At the LAK on r²SCAN+rVV10 geometries level, 2H-MoSe2 (P63/mmc) with F on 1% of the Se sites (3.2×10²⁰ cm⁻³) (bulk layered crystal, periodic array of neutral dopants, at the undoped r2SCAN+rVV10 lattice, site symmetry m, no spin-orbit coupling) (remark: not checked against measurements; another form is close in energy, and other methods may prefer it) shows a share of the conduction band edge on F of 0.6 % and a spin splitting of the conduction band edge (minority minus majority) of 0.001 eV. According to r²SCAN on r²SCAN+rVV10 geometries, 2H-WSe2 (P63/mmc) with 6.25% of the Se atoms replaced by F (2.0×10²¹ cm⁻³) (bulk vdW solid, neutral dopant array, undoped-host lattice parameters from r2SCAN+rVV10, site point group m, SOC off) (remark: not checked against measurements; another form is close in energy, and other methods may prefer it) has a share of the conduction band edge on F of 2.4 % and a spin splitting of the conduction band edge (minority minus majority) of -0.010 eV.